W₈Al₃B [#89]
functional: PET-OMat-S (machine-learned potential)
Hill shear modulus: 106.9 GPa
E_VRH: 278.6 GPa
highest Γ-point phonon frequency of the simulation cell: 554.5 1/cm
excess enthalpy over a mechanical mixture of I4/mcm W₂B and I4/mcm W₂Al: 33.29 meV/atom
isotropic Poisson ratio (VRH): 0.303
vL (polycrystal): 5.079 km/s

Ge4Sn2S4TeSe [Cm]
functional: PET-MAD-S 1.6 (machine-learned potential)
remark: doubtful: it relaxed to a cell whose proportions differ from the given one's by over 8%
lowest Γ-point phonon frequency excluding acoustic modes (imaginary reported as negative): 45.48 1/cm

MgAuIn [#216]
functional: DFT-HSE06
remark: without LO-TO splitting
maximum zone-center phonon frequency (no LO-TO splitting): 203 1/cm

ScTi2N2 [Immm]
functional: DFT-PBEsol
remark: without LO-TO splitting
maximum zone-center phonon frequency (no LO-TO splitting): 582 1/cm